Computed values

r2SCAN+rVV10 run on SiAs2, sheet finished: electron affinity = 3.86 eV